1. monoclinic HfO2 [P21/c], interstitial Fe, charge +3, spin 3/2, about Ci symmetry, nucleus: O with 3 Hf at 2.07 to 2.08 Å, 3.63 Å from the atom with the most spin, mean of 2 alike: PBEsol on HSE06 geometries (remark: the sign means little, as η is near 1) oxygen-17 quadrupole coupling constant (QCC) 0.59 MHz
2. (2×1)-reconstructed Si(100) carrying one H on every dimer atom, etch step (*Si)2(*SiH)SiH + HF(g) + H2O(g) → (*Si)2(*SiH)SiF + H2(g) + H2O(g) (HF replacing H, with H2O as the proton's relay), 1.18 nm² surface cell: rev-vdW-DF2//r2SCAN+rVV10 (remark: r2SCAN+rVV10 missed its lab check on barriers) E_a from the adsorbed state 1.03 eV, transition state energy with respect to the separated reactants 0.37 eV, backward barrier from the adsorbed product state 1.72 eV, effective activation energy E_a,eff (largest uphill climb from any state to a later one, desorption included) 1.03 eV